Computed values

With DFT (r2SCAN), we obtain for Te in place of N at the interface of Pd(001) on GaN(0001) (1.42×10¹⁴ per cm²) (remark: an idealized interface; this method failed its lab check on Si and Ge) an electron Schottky barrier height shift, doped minus undoped of -0.24 eV.
Calculations on AlP (110)/AgInO2 (01-12) with r2SCAN+rVV10 yield an interfacial work of separation of 1.49 J/m2, a shortest distance across the interface of 1.77 Å and an interface dipole potential of 0.87 eV.
With DFT (r2SCAN), we obtain for crystalline Ir3Al on amorphous Al2O3 with 7 O/nm² between them (remark: a learned potential made the glass; this method failed its lab check) a Φm,eff of 5.361 eV.
With r2SCAN+rVV10 with HSE06 band edges, we obtain for Bi4Ge3O12 (110) contacted by TbZn (110) (remark: this method failed a lab check: a barrier's change between two metals on one substrate; 4f levels left out) a p-type Schottky barrier of 3.32 eV.
Calculations on MoTeSe on WSeS with HSE06 with r2SCAN's spin-orbit shift yield a computed band gap of WSeS of 1.904 eV and a computed band gap of MoTeSe of 1.592 eV.
With r2SCAN+rVV10, we obtain for Cmc21 Cs2S3(010) on I-42d CaGeN2(001) an interfacial work of separation of 0.62 J/m2, a shortest distance across the interface of 2.50 Å and an interface dipole potential of -2.20 eV.
With r2SCAN+rVV10, we obtain for C2/m CuAl(001) on Fm-3m SrF2(111) (remark: this method failed a lab check: work of separation) an interfacial work of separation of 0.59 J/m2.
Calculations on P6/mmm YB2(10-11) on P21/c MoO2(010) with r2SCAN+rVV10 yield an interfacial work of separation of 2.38 J/m2, a shortest distance across the interface of 1.44 Å and a contact potential difference Φ(YB2) − Φ(MoO2) of -2.78 eV.
Calculations on Fm-3m VH2(111) on Fm-3m SrO(100) with r2SCAN+rVV10 (remark: this method failed a lab check: work of separation) yield an interfacial work of separation of 0.66 J/m2.
With r2SCAN+rVV10, we obtain for I4/mmm NbPd3(001) on P6/mmm NbAu2(11-20) an interfacial work of separation of 4.52 J/m2, a shortest distance across the interface of 2.71 Å and a contact potential difference Φ(NbPd3) − Φ(NbAu2) of -0.34 eV.
Calculations on Sc5Si3 on SiGe(110) with r2SCAN with HSE06 band edges yield an n-type Schottky barrier of 0.59 eV and a p-type Schottky barrier of 0.44 eV.
With r2SCAN with HSE06 band edges, we obtain for the Ta5Si3/Si (111) interface, with La segregated at the interface (remark: this method failed its lab check) an n-type Schottky barrier of 0.20 eV and a p-type Schottky barrier of 0.92 eV.
Calculations on La (111) on top of LaScO3 (001) with r2SCAN+rVV10 with HSE06 band edges yield an n-type Schottky barrier of 1.43 eV.
Calculations on amorphous Ta0.8Y0.2O2.3 on 4H-SiC with DFT (r2SCAN) (remark: a learned potential made the glass) yield a ρ (insulator) of 7.007 g/cm3 and an ε∞ of the gate dielectric of 3.989.
Calculations on monolayer phosphorene on Ti(10-10) with r2SCAN+rVV10 with HSE06 band edges (remark: the sheet didn't stay whole; this method failed a lab check: a barrier's change between two contacts, against spectra) yield an n-type Schottky barrier of 1.058 eV and a p-type Schottky barrier of 0.459 eV.
With r2SCAN+rVV10, we obtain for BiTeCl (2L) a work of adhesion of 0.214 J/m2, a shear stiffness of 12.9 GPa/nm and a vertical gap between the layers' outermost atomic centres of 3.002 Å.
Calculations on the In0.5Al0.25Ga0.25As/InP heterojunction, pseudomorphic on InP(110) with HSE06+SOC yield a band offset CBM(InP) − CBM(In0.5Al0.25Ga0.25As) of 0.058 eV, a band offset VBM(In0.5Al0.25Ga0.25As) − VBM(InP) of 0.322 eV, a computed band gap of In0.5Al0.25Ga0.25As of 1.004 eV and a computed band gap of InP of 1.384 eV.
Calculations on TlInSe2 (100)/YTaO4 (010) with r2SCAN+rVV10 yield an interfacial work of separation of 0.47 J/m2, a shortest distance across the interface of 2.80 Å and an interface dipole potential of 0.18 eV.
Calculations on Cmcm TiSi2(010) on I4/mcm Cr5B3(001) with r2SCAN+rVV10 yield an interfacial work of separation of 6.05 J/m2, a shortest distance across the interface of 2.06 Å and a contact potential difference Φ(TiSi2) − Φ(Cr5B3) of -0.70 eV.
With r2SCAN+rVV10 with HSE06 band edges, we obtain for PdS2 (001) on a SiSe2 (010) substrate a band offset VBM(PdS2) − VBM(SiSe2) of 1.11 eV and a band offset CBM(PdS2) − CBM(SiSe2) of -0.64 eV.
With r2SCAN+rVV10, we obtain for tetragonal MoO2 (001)/LaVO4 (001) (remark: this method failed a lab check: work of separation) an interfacial work of separation of 1.18 J/m2.
With r2SCAN+rVV10 with HSE06 band edges, we obtain for P42/mnm TaO2(100) on R-3c AlF3(01-12) (remark: this method failed a lab check: a barrier's change between two metals on one substrate) an n-type Schottky barrier of 3.99 eV and a p-type Schottky barrier of 6.76 eV.
Calculations on the NbSi2/SiGe (110) interface with DFT (r2SCAN) yield a specific interfacial energy of 1.43 J/m2.
With r2SCAN with HSE06 band edges, we obtain for the MoIr3/4H-SiC (000-1) interface (remark: this method failed its lab check) an n-type Schottky barrier of 0.96 eV and a p-type Schottky barrier of 2.18 eV.
With DFT (r2SCAN), we obtain for Al replacing Si at the interface between Si(111) and SiO2, abrupt interface structure (areal density 0.49 × 10¹⁴ cm⁻²) (remark: a nearly equal site gives another shift; includes band bending; an idealized interface; this method failed its lab check) a dopant-induced potential step at the SiO2/Si interface (positive when SiO2 bands rise relative to Si) of 0.53 eV.
Calculations on WS2 (0001)/6H SiC (0001)B with r2SCAN+rVV10 yield an interfacial work of separation of 0.64 J/m2, a shortest distance across the interface of 2.30 Å and an interface dipole potential of -0.34 eV.
Calculations on P4/mbm Hf3Si2(100) on P63mc InN(10-10) with r2SCAN+rVV10 with HSE06 band edges (remark: this method failed a lab check: a barrier's change between two metals on one substrate) yield an n-type Schottky barrier of -0.82 eV and a p-type Schottky barrier of 1.51 eV.
With r2SCAN with HSE06 band edges, we obtain for the HfSi/InP (110) interface (remark: this method failed a lab check: a barrier's change between two contacts on one III–V crystal; this method failed a lab check: a barrier's change between two nitrides or other such compounds on Si or Ge) an n-type Schottky barrier of 0.40 eV and a p-type Schottky barrier of 0.94 eV.
Calculations on Ag (111) on top of anatase-structured TiO2 (101) with r2SCAN+rVV10 with HSE06 band edges yield an n-type Schottky barrier of 0.20 eV. Experiment gives Ag on TiO2 a Schottky barrier for electrons of 0.9 eV (approximate, after annealing in air at 250 C for 1 h, I-V).
Calculations on bilayer SnS with r2SCAN+rVV10 yield a work of adhesion of 0.482 J/m2, a shear stiffness of 50.6 GPa/nm and a vertical gap between the layers' outermost atomic centres of 2.688 Å.
With r2SCAN+rVV10, we obtain for AlGaAs2 (112) [zincblende (110)]/Mg2GeO4 (110) an interfacial work of separation of 2.01 J/m2, a shortest distance across the interface of 1.81 Å and an interface dipole potential of -0.42 eV.
Calculations on Ir (001) on top of brookite-structured TiO2 (110) with r2SCAN+rVV10 yield an interfacial separation of 1.92 Å.